DFT results

| Formula | Symmetry | System | Functional | Remark | Result |
|---|---|---|---|---|---|
| tantalum disilicide | P3_212 | point defect Sc_Ta, site fraction 1/9 | SevenNet-l3i5 (machine-learned potential) | - | energy of substitution -0.09 eV |
| pyrite-type SiN2 | - | point defect Cu_Si, site fraction 1/8 | PBEsol | - | energy of substitution 5.50 eV |
| IrGe4 | P3_121 | - | HISS | - | electronic density of states near the Fermi level (within about 0.4 eV) 0.162 states/eV per atom |
| Cd3S2Te | Fdd2 | point defect Bi_Te, site fraction 1/4 | vdW-DF-cx | doubtful | total magnetization of the cell 0.333 μ_B; largest local magnetic moment (spin contribution) 0.160 μ_B |